Calculated properties

compound & space group & case & method & remark & density of states within about 0.4 eV of the Fermi level [states/eV per atom] \\
\hline
Mg$_{3}$ScNi$_{4}$ & P4/mmm & neutral vacant Ni site (next to 8 Mg and 6 Ni), 32 atoms per supercell & MS-B86bl & doubtful: the average over energy may be far from the value at the Fermi level itself, and can even change the other way & 0.533 \\
TiMo$_{3}$S$_{2}$Se$_{6}$ & P3m1 & neutral vacant S site (site 2 of 2), 48 atoms per supercell & DFT (LDA) & - & 0.224 \\
L12 NbRu3 & Pm-3m & - & HISS & - & 0.797 \\
Ti$_{2}$AlC & R$\bar{3}$m & neutral Ti antisite on the Al site, 28 atoms per supercell & hybrid DFT (HSE06) & - & 0.430 \\
TiV$_{2}$Ir & P4$_{2}$/mmc & neutral vacant Ti site, 32 atoms per supercell & DFT-PBEsol & - & 0.879 \\
ZrPtSe$_{2}$Te$_{2}$ & P3m1 & - & DFT (LDA) & - & 0.261 \\
Pd$_{5}$AgSn$_{3}$ & P6$_{3}$/mcm & neutral vacant Sn site, 36 atoms per supercell & TM & - & 0.429 \\
Y2Au2Pb & P42/mnm & - & DFT (r2SCAN) & - & 0.445 \\
Ti$_{3}$Pd$_{4}$ & R$\bar{3}$ & neutral vacant Pd site (8-fold site), 28 atoms per supercell & hybrid DFT (HSE06) & - & 0.572 \\
MgPt$_{2}$Zn$_{2}$Ga$_{2}$ & R$\bar{3}$m & - & rev-vdW-DF2 & - & 0.272 \\
Ta$_{4}$C$_{2}$SbAs & P$\bar{6}$m2 & Ge at the As position, 1 out of 4 & rMS-RPBEl & - & 0.366 \\
AgAuTe & C2/m & S substituting for Te, 25% S & DFT (r2SCAN) & - & 0.116 \\
Ti5MoCu2 & I4/mmm & neutral Ti-on-Mo antisite, 32-atom cell & DFT (r2SCAN) & - & 1.257 \\
In$_{4}$GaTe$_{4}$Se & Imm2 & neutral In antisite on the Te site (site 2 of 4), 30 atoms per supercell & r2SCAN+SOC & - & 0.348 \\
TaSn$_{3}$SSe$_{7}$ & Pm & - & BEEF-vdW & - & 0.213 \\
BaNbNiAs2 & I-4m2 & - & HSE12s & - & 0.515 \\